Calculated properties

Within r2SCAN on HSE06 geometries, a defect pair of a substitutional Ta impurity at the Hf site and a substitutional La impurity at the Hf site in ferroelectric orthorhombic HfO2 (charge +1, spin 1/2, about C1 symmetry, nucleus: La with 8 O at 2.29 to 2.91 Å, part of the defect, 2.31 Å from the atom with the most spin) (remark: a lower, rearranged state exists; the electron may be partly the host's own) is found to have a ∫(ρ↑ − ρ↓) dV over the atom's Voronoi cell of 0.033 electrons.
As on Si's site next to Mg on Si's site in 4H-SiC (P63mc) (4H polytype, charge +1, spin 1, on the hexagonal site of Si and the quasi-cubic site of Si, about Cs symmetry, nucleus: Si with 4 C at 1.85 to 1.89 Å, 3.77 Å from the atom with the most spin, mean of 2 alike) was studied in DD-PBE0 on HSE06 geometries, where its ∫(ρ↑ − ρ↓) dV over the atom's Voronoi cell equals 0.007 electrons.
A defect pair of Na at an interstitial site and a substitutional Au atom in diamond cubic Si (charge +1, spin 1/2, about Cs symmetry, nucleus: Si with 3 Si at 2.28 to 2.47 Å, 1 Au at 2.49 Å and 1 Na at 2.57 Å, 3.84 Å from the atom with the most spin) was studied in HSE06 (remark: the ground state is unsure), where its ∫(ρ↑ − ρ↓) dV over the atom's Voronoi cell equals -0.019 electrons, its s contribution to the site's PAW-sphere spin magnetisation equals -0.003 electrons, its p-projected spin magnetization within the atom's PAW sphere equals -0.013 electrons and its d-orbital spin population in the atom's PAW sphere equals 0.003 electrons.